{"formula": "ordered In0.5Ga0.5N", "sg": "R-3m", "case": "+1.6% biaxial strain in the (10-10) plane, other dimensions held", "xc": "r²SCAN", "E_strained − E_unstrained [meV atom⁻¹]": 8.082, "average in-plane stress (σ_xx + σ_yy)/2 (tensile > 0) [GPa]": 7.249}
{"formula": "Be2SnGeP2As2", "sg": "C2", "xc": "optPBE-vdW", "enthalpy of formation [eV atom⁻¹]": -0.23}